First-principles data

Crystal  Space group  System  Method  Remark  Result
SnCd4S3Te2  R3m, #160  (11-20) facet, t_film = 4.1 Å  DFT-r2SCAN  -  average nearest-neighbor distance 2.538 Å; film thickness measured between the outermost atomic centers 3.518 Å; minimum interatomic distance 2.423 Å
HgAgSI  P212121, #19  (010) facet, t_film = 11.3 Å  DFT-HSE06  -  average nearest-neighbor distance 2.516 Å; film thickness measured between the outermost atomic centers 10.01 Å; minimum interatomic distance 2.344 Å
Ta5Pt  C2/m  (100) surface, 14.4 Å film  DFT-r2SCAN  -  average nearest-neighbor distance 2.775 Å; film thickness measured between the outermost atomic centers 12.76 Å; minimum interatomic distance 2.692 Å
Heusler InPd2Mn  -  (110) facet, t_film = 6.7 Å  DFT-r2SCAN  -  average nearest-neighbor distance 2.692 Å; film thickness measured between the outermost atomic centers 4.850 Å; minimum interatomic distance 2.628 Å
MoTi3C3  Cmcm, #63  (001) facet, t_film = 8.6 Å  DFT-r2SCAN  -  average nearest-neighbor distance 2.090 Å; film thickness measured between the outermost atomic centers 6.719 Å; minimum interatomic distance 2.058 Å
MoW2N3  P-6m2, #187  (11-20) facet, t_film = 7.1 Å  DFT-PBEsol  -  average nearest-neighbor distance 2.100 Å; film thickness measured between the outermost atomic centers 5.553 Å; minimum interatomic distance 2.041 Å
Ge4C  R-3m, #166  (11-20) facet, t_film = 3.7 Å  DFT-r2SCAN  -  average nearest-neighbor distance 2.143 Å; film thickness measured between the outermost atomic centers 2.924 Å; minimum interatomic distance 1.894 Å
Ru6TaHf5  Immm, #71  (001) facet, t_film = 13.6 Å  DFT-r2SCAN  -  average nearest-neighbor distance 2.700 Å; film thickness measured between the outermost atomic centers 11.52 Å; minimum interatomic distance 2.546 Å
Al2FeLiO6  C2/m, #12  (010) facet, t_film = 8.4 Å  DFT-HSE06  not the ground state  average nearest-neighbor distance 1.830 Å; film thickness measured between the outermost atomic centers 6.930 Å; minimum interatomic distance 1.756 Å
Pt2CoFe  Pmmm, #47  (110) facet, t_film = 4.3 Å  DFT-PBEsol  -  average nearest-neighbor distance 2.522 Å; film thickness measured between the outermost atomic centers 2.177 Å; minimum interatomic distance 2.472 Å
GeBi2Se4  R-3m  sheet, 1 layer  r2SCAN+rVV10  -  average nearest-neighbor distance 2.833 Å; thickness between the outermost atoms 10.25 Å; unit-cell parameter a 4.081 Å
InPdPtCa  F-43m, #216  (110) facet, t_film = 9.4 Å  DFT-r2SCAN  -  average nearest-neighbor distance 2.772 Å; film thickness measured between the outermost atomic centers 8.565 Å; minimum interatomic distance 2.705 Å
ordered Cd0.5Zn0.5Te  Pmc21, #26  (010) facet, t_film = 7.7 Å  DFT-HSE06  -  average nearest-neighbor distance 2.694 Å; film thickness measured between the outermost atomic centers 5.586 Å; minimum interatomic distance 2.669 Å
RhIr2Cr  I-4m2, #119  (100) facet, t_film = 7.5 Å  DFT-r2SCAN  -  average nearest-neighbor distance 2.593 Å; film thickness measured between the outermost atomic centers 5.798 Å; minimum interatomic distance 2.540 Å
In2GaAlTe4  I-42m  (100) surface, 4.1 Å film  DFT-HSE06  -  average nearest-neighbor distance 2.830 Å; film thickness measured between the outermost atomic centers 2.808 Å; minimum interatomic distance 2.642 Å
ordered Mg0.5Cd0.5S0.75Te0.25  R3m, #160  (11-20) facet, t_film = 8.4 Å  DFT-HSE06  -  average nearest-neighbor distance 2.475 Å; film thickness measured between the outermost atomic centers 7.408 Å; minimum interatomic distance 2.377 Å
BeCs4P2  R-3m, #166  (11-20) facet, t_film = 9.0 Å  DFT-HSE06  -  average nearest-neighbor distance 2.822 Å; film thickness measured between the outermost atomic centers 6.559 Å; minimum interatomic distance 1.995 Å
FeMnAs  F-43m, #216  (110) facet, t_film = 5.7 Å  DFT-PBEsol  doubtful  average nearest-neighbor distance 2.277 Å; film thickness measured between the outermost atomic centers 3.983 Å; minimum interatomic distance 2.167 Å
Mo2Sc2C3  C2/m, #12  (001) facet, t_film = 10.3 Å  DFT-r2SCAN  -  average nearest-neighbor distance 2.088 Å; film thickness measured between the outermost atomic centers 8.504 Å; minimum interatomic distance 1.917 Å
Co2ScBSi  I4mm, #107  (100) facet, t_film = 3.6 Å  DFT-r2SCAN  -  average nearest-neighbor distance 2.106 Å; film thickness measured between the outermost atomic centers 2.542 Å; minimum interatomic distance 1.948 Å
MnPt3Cu  Cmcm  (001) surface, 3.9 Å film  DFT-r2SCAN  not the ground state  average nearest-neighbor distance 2.580 Å; film thickness measured between the outermost atomic centers 2.410 Å; minimum interatomic distance 2.540 Å
LaGa3Al  I4mm  (100) surface, 9.0 Å film  DFT-r2SCAN  -  average nearest-neighbor distance 2.720 Å; film thickness measured between the outermost atomic centers 7.033 Å; minimum interatomic distance 2.500 Å
Fe5Co6Ga  Immm  (001) surface, 11.9 Å film  DFT-PBEsol  -  average nearest-neighbor distance 2.393 Å; film thickness measured between the outermost atomic centers 10.03 Å; minimum interatomic distance 2.332 Å
InPt8  I4/mmm, #139  (001) facet, t_film = 3.9 Å  DFT-r2SCAN  -  average nearest-neighbor distance 2.686 Å; film thickness measured between the outermost atomic centers 3.037 Å; minimum interatomic distance 2.649 Å
Au2PtY  I4/mmm, #139  (100) facet, t_film = 6.1 Å  DFT-r2SCAN  -  average nearest-neighbor distance 2.910 Å; film thickness measured between the outermost atomic centers 4.187 Å; minimum interatomic distance 2.843 Å
Nb3Ti4  I4/mmm, #139  (110) facet, t_film = 11.5 Å  DFT-r2SCAN  -  average nearest-neighbor distance 2.714 Å; film thickness measured between the outermost atomic centers 9.348 Å; minimum interatomic distance 2.689 Å
Ag2MgSiS4  I-42m, #121  (100) facet, t_film = 5.5 Å  DFT-HSE06  -  average nearest-neighbor distance 2.233 Å; film thickness measured between the outermost atomic centers 5.192 Å; minimum interatomic distance 2.123 Å
zinc-blende LiCl  -  (110) facet, t_film = 3.8 Å  DFT-HSE06  -  average nearest-neighbor distance 2.250 Å; film thickness measured between the outermost atomic centers 2.010 Å; minimum interatomic distance 2.250 Å
SnPt2Y  -  (10-10) film, t ≈ 12 Å, outermost Pt atoms replaced with Au  DFT-PBEsol  -  average nearest-neighbor distance 2.762 Å; thickness between the outermost atoms 10.45 Å; distance from a substituted site to the nearest host atom in the film 2.775 Å
zeta′-SnAu5  -  (10-10) facet, t_film = 4.4 Å  DFT-PBEsol  -  average nearest-neighbor distance 2.716 Å; film thickness measured between the outermost atomic centers 3.325 Å; minimum interatomic distance 2.677 Å
WMgCa2O6  P21/c, #14  (010) facet, t_film = 5.6 Å  DFT-HSE06  -  average nearest-neighbor distance 1.913 Å; film thickness measured between the outermost atomic centers 5.051 Å; minimum interatomic distance 1.795 Å
Zn5Pd  Amm2, #38  (110) facet, t_film = 4.6 Å  DFT-PBEsol  -  average nearest-neighbor distance 2.527 Å; film thickness measured between the outermost atomic centers 3.478 Å; minimum interatomic distance 2.496 Å